Computed values

C_O with added H near the a-SiO2/a-InGaZnO4 interface (1.2 Å into the amorphous SiO2 from interface 1) was studied in TASK (remark: one site in one model; shallow levels aren't counted; the passivant doesn't stay bonded at the defect; includes a wider rearrangement of the stack), where its stable charge with the Fermi level at the VBM of amorphous InGaZnO4 equals 5 e and its stable charge with the Fermi level at the CBM of amorphous InGaZnO4 equals -1 e. Within DFT-r2SCAN, an extra Co atom in amorphous Ta3N5 (charge +1, Fermi level at mid-gap, mean over cells' lowest sites) (remark: not checked against measurements; a learned potential made the glass; the glass settled further in some cells) is found to have a solution energy (against bulk Co) of -0.61 eV and a solution energy (against a free Co atom) of -5.24 eV. Si substituting for O (SiO) in rhombohedral barium titanate (R3m) was studied in DD-RSH-CAM (remark: this charge state isn't settled), where its distance from the Si atom to its nearest neighbour, O (charge +6) equals 1.66 Å, its displacement of the Si atom from the lattice site (charge +6) equals 1.95 Å, its distance from the Si atom to its nearest neighbour, O (charge +4) equals 1.62 Å, its displacement of the Si atom from the lattice site (charge +4) equals 1.57 Å, its distance from the Si atom to its nearest neighbour, O (charge +2) equals 1.69 Å and its displacement of the Si atom from the lattice site (charge +2) equals 1.13 Å. a single adsorbed gold atom on (0001)-oriented cobalt strained 1.5% in biaxial tension was studied in RPBE (remark: not checked against measurements), where its hopping diffusion barrier in the easiest direction equals 0.079 eV.